crystal  case  theory  remark  height gained by the departing fragment at t = 11.8 fs [Å]  height gained by the departing fragment at t = 23.8 fs [Å]  height gained by the departing fragment at t = 35.8 fs [Å]  height gained by the departing fragment at t = 52.3 fs [Å]  height gained by the departing fragment at t = 70.3 fs [Å]  height gained by the departing fragment at t = 94.3 fs [Å]
hydroxylated monoclinic HfO2(-111), with 2.3 terminal OH, 2.3 bridging OH and 2.3 H2O per nm²  recoil ejection of Hf from the surface, kick along the outward normal to the Hf atom, which has 6 Hf-O bonds to the surface and lies 2.31 Å below the highest atom, 1.31 nm² cell at 0 K, one trajectory after a recoil of 20.85 eV, the departing fragment being the kicked atoms with any ligands that hung on them, less any that have broken away  r2SCAN molecular dynamics  may be off, as the trajectory didn't conserve energy well  0.55  1.06  1.50  2.02  2.51  3.02